optB88-vdW//rev-vdW-DF2 gives the reaction CH2CH* → CH2* + CH* on Si/Ti-terminated C54-TiSi2(131) (axes a < b < c) (remark: the same calculation in rev-vdW-DF2 missed its lab check) an activation energy from the adsorbed reactant of 1.26 eV.
TASK predicts that a regular Si-Si bond near the interface of SiO2 on Si(001) under 1.5% biaxial tension (1.5 Å into the Si from interface 1, at a site bonded to 1 O + 3 Si) (remark: one site in one model; one charge is only metastable; the same calculation in HSE06 missed its lab check) has an ε(+2/0) − E_VBM, Si of -1.31 eV.
HSE06 predicts that an O vacancy near the interface of amorphous ZrO2 on amorphous Al2O3 (0.3 Å into the amorphous Al2O3 from interface 2, at a site bonded to 1 Al + 2 Zr, Fermi level at the VBM of amorphous ZrO2, against O2 molecules) (remark: one site in one model; not checked against measurements) has a formation energy of the defect with charge q = +1 of 2.61 eV and a formation energy of the defect with charge q = 0 of 6.09 eV.
r2SCAN gives an In atom (with a share of the trapped electrons; neighbours O at 2.17, 2.20, 2.25, 2.31 and 2.39 Å; nearest metal In at 3.14 Å; 1.89 Å from the defect) at an O vacancy (charge 0; the missing O was bonded to 2 In and 1 Zn; nearest metals In at 1.6 Å, In at 1.9 Å, Zn at 3.4 Å, Zn at 3.4 Å and Zn at 3.5 Å) in a-InGaZnO₄ at a low density of 5.53 g/cm³ (remark: a learned potential made the glass) an excess s-electron population in the atomic sphere over that of the same atom in the absence of the defect of 0.05.
r2SCAN+rVV10 gives Ru4 cluster adsorbed on clean MgO(100) (most stable horizontal arrangement) a shortest Ru-Ru bond length in the cluster of 2.30 Å, a d_min to surface O of 2.15 Å, a net Bader charge of the cluster of -0.57 e, a m_s of the cluster (Hirshfeld, net) of 5.6 Bohr magnetons and an adhesion energy relative to the free cluster frozen in its supported geometry (positive = bound) of 3.28 eV.
r2SCAN+rVV10//rev-vdW-DF2 gives the reaction Ni(dmap)* + H* → Ni* + Hdmap* on Al/Ni-terminated NiAl(110) (Hdmap: 1-dimethylamino-2-propanol, dmap: 1-dimethylamino-2-propoxide) (remark: the same calculation in rev-vdW-DF2 missed its lab check) an E_TS − E_IS, with the reactants adsorbed separately as the initial state of 1.94 eV.
HISS gives an O-vacancy defect near the SiO₂–4H-SiC(1-100) interface (d = 3.2 Å from interface 2 into a-SiO₂, local coordination 2 × Si) (remark: one site in one model; one charge is only metastable; the same calculation in HSE06 missed its lab check) a +1/0 trap level above the valence band edge of 4H-SiC of -0.06 eV.
r2SCAN on PBEsol geometries gives amorphous Mo₆₅P₃₅ (a-Mo₆₅P₃₅) (formed by rapid cooling of the melt) (remark: a learned potential made the glass) a density of states at the Fermi level of 0.63 states/(eV atom).
r2SCAN+rVV10 gives the reaction OH* + PhCOOH → C7H5O2* + H2O (PhCOOH = benzoic acid) on methylated a-SiO₂ slab modeling SiOCH, bearing 2.8 Si-CH₃ groups and 1.4 OH groups per nm² (1.45 nm² supercell) (remark: this method missed its lab check on barriers; one patch of a glass that a learned potential made; the slab may have a lower form) an activation barrier from the adsorbed state of 1.03 eV and an E_TS relative to the separated reactants of 0.13 eV.
r2SCAN predicts that the C_O–Zr_Hf center in monoclinic hafnium(IV) oxide (No. 14) (charge +3, at a 3-fold site of O, C1 symmetry, atom: the defect's C, with 2 O, 2 Hf and 1 Zr as neighbours) has an Einstein frequency along the stiffest axis (all other atoms fixed) of 843 cm^-1, a middle principal Einstein frequency of the atom with the rest of the lattice held fixed of 779 cm^-1 and a lowest vibrational wavenumber from the single-atom partial Hessian (all other atoms frozen) of 483 cm^-1.
rev-vdW-DF2 gives CH₃F_ads on molybdenum (321) (remark: this method missed its lab check) an adsorbate binding energy (negative = attractive) of -0.49 eV and a formation energy taking CH₄(g), HF(g) and H₂(g) as reference states of 0.62 eV.
LAK on r2SCAN geometries gives a Zn atom (bonded to 4 O; 2.37 Å from the defect) at an O vacancy (charge +2; the missing O was bonded to 1 Ga and 3 Zn; nearest metals Zn at 2.2 Å, Zn at 2.4 Å, Ga at 2.7 Å, Zn at 2.9 Å and In at 3.5 Å) in amorphous InGaZnO_x (In/Ga/Zn molar ratio 1/2/1) (remark: such values missed their lab check; a learned potential made the glass) a ⁶⁷Zn quadrupolar coupling constant C_Q of 46.9 MHz.
HSE06-D3(BJ)//r2SCAN+rVV10 predicts that the reaction N-H* + Ru(EtCp)2 → N-Ru(EtCp)* + EtCpH (Ru(EtCp)2 = bis(ethylcyclopentadienyl)ruthenium) at a full inhibitor layer of butylamine (bound by BuNH2 → C4H11N*; 1.7 per nm²) on NH₂/NH-terminated amorphous Si₃N₄ (4.3 NH₂/nm², 4.3 NH/nm²) (1.16 nm² supercell) (remark: not checked against measurements; an unconfirmed saddle; its edge-sharing tetrahedra may be unusually reactive; one patch of a glass that a learned potential made; the slab has a lower form) has an E_TS relative to the separated reactants of 1.67 eV, an activation barrier from the adsorbed state of 2.78 eV and an inhibitor-induced shift in transition-state energy (inhibited minus uninhibited surface, each at its best site) of 0.00 eV.
B2GP-PLYP-D3(BJ)//ωB97X-D3(BJ) predicts that fragmentation of a free AlI molecule into Al⁺ + I⁻ by inelastic electron scattering (remark: not checked against measurements) has a thermochemical threshold E_th(0 K) of 6.67 eV.
RPBE predicts that Y_Ni at the 1/2⟨110⟩ edge dislocation in cubic Ni (nickel) (No. 225) (slip vector 1/2⟨110⟩ on (111), line sense along ⟨112⟩, one defect per 8.7 Å of dislocation length) has a d_NN(Y) in the bulk of 2.64 Å, a Löwdin atomic charge on Y (bulk) of -0.54 e and a Hirshfeld μ(Y), bulk site of 0.13 Bohr magnetons.
LAK on r2SCAN geometries gives an H atom (neighbours In at 1.81 Å (which has 5 O), In at 2.14 Å (5 O); nearest O at 2.76 and 2.82 Å) at an O vacancy holding one H (charge +1; as H on metal; the missing O was bonded to 3 In; nearest metals In at 1.9 Å, In at 2.3 Å, In at 2.4 Å, In at 3.4 Å and In at 4.0 Å) in a-In₂O₃ (remark: such values missed their lab check, which had only other elements; a learned potential made the glass) a ²H NMR quadrupolar coupling parameter C_Q of 0.048 MHz and an asymmetry parameter of the nuclear quadrupole interaction of 0.44.
PBEsol gives layered h-AlN (constrained flat) with 25% Sc on the cation sublattice and the dopants successively filling adjacent c-planes (no external stress, supercell composition Al₃₆Sc₁₂N₄₈) a unit-cell parameter a of 3.435 Å and a lattice parameter c of 4.184 Å.
PBEsol + Boltzmann transport with electron-phonon scattering predicts that Na (Im-3m) (remark: the same calculation in r2SCAN missed its lab check on Hall coefficients for a constant mean free path) has an ordinary Hall coefficient R_0 in the weak-field limit at 295 K (negative for electron-like carriers) of -2.27 ×10⁻¹⁰ m³/C and a Hall mobility limited by electron-phonon scattering at T = 295 K of 63 cm² V⁻¹ s⁻¹.
r2SCAN-D4/SMD//B3LYP-D4 predicts that aqueous-phase scission of the germanium–tellurium bond in GeH₂(OH)-TeGeH₃ (a molecular model for GeTe) by H₃PO₄ (3 additional explicit water molecules, 1 M etchant, direct pathway without adduct formation) (remark: this method missed its lab check; the vibrations don't confirm a saddle) has a Gibbs free energy of the transition state (Ge–O formation, Ge–Te cleavage) relative to the separated reactants at 25 °C of 68.9 kJ mol⁻¹.
harmonic transition-state theory on r2SCAN+rVV10//rev-vdW-DF2 predicts that the reaction AlH2(Cp)* → AlH(Cp)* + H* on Al-terminated Al3Ti(110) (remark: the same calculation in rev-vdW-DF2 missed its lab check on barriers) has a log10 of the forward rate constant in s⁻¹ at 200 °C of 8.5, a log10 of the forward rate constant in s⁻¹ at 300 °C of 9.4, a log10 of the forward rate constant in s⁻¹ at 400 °C of 10.1, a log10 k_b (s⁻¹ per site, unit coverages) at 300 °C of 10.1 and a log10 of the reactive sticking probability at 300 °C of 0.0.
ωB97X-D3(BJ) predicts that gaseous BI2⁻ (singlet, anion of: boron diiodide) has a central atom–ligand distance d(B–I) of 2.330 Å and an I–B–I angle of 102 deg.
HSE06 on r2SCAN geometries predicts that an O atom (neighbours Zn at 1.82 Å (which has 3 O), Zn at 2.00 Å (4 O), Zn at 2.06 Å (4 O), Zn at 2.16 Å (4 O); 2.46 Å from the defect) at an O vacancy (charge +2; the missing O was bonded to 4 Zn; nearest metals Zn at 2.1 Å, Zn at 2.3 Å, Zn at 2.3 Å, Zn at 2.4 Å and Zn at 2.9 Å) in amorphous gallium-zinc oxide (1:5 Ga:Zn) (remark: such values missed their lab check; a learned potential made the glass) has a nuclear quadrupole coupling constant C_Q of ¹⁷O of -1.68 MHz and an asymmetry parameter of the nuclear quadrupole interaction of 0.62.
r2SCAN molecular dynamics gives the recoil ejection of O from the surface of pristine W(110) after an uptake of 4.7 O atoms nm⁻² (PKA: O with 3 O–W bonds to the surface, depth from topmost atom: 0.01 Å, E_PKA = 7.779 eV, direction: outward normal, cell: 0.85 nm², temperature: 0 K, one trajectory) a potential energy change at 5.76 fs of 1.67 eV, a potential energy change at 12.83 fs of 4.47 eV, a potential energy change at 22.98 fs of 6.19 eV, a potential energy change at 34.59 fs of 6.80 eV and a potential energy change at 52.06 fs of 7.12 eV.
CCSD(T)//ωB97X-D3(BJ) gives the gas-phase electron-impact dissociative ionization TaO₂Cl + e⁻ → O⁺ + TaOCl + 2e⁻ (remark: not checked against measurements; a ground state's spin is unsure; lacks the spin-orbit correction) a thermochemical threshold E_th(0 K) of 20.50 eV.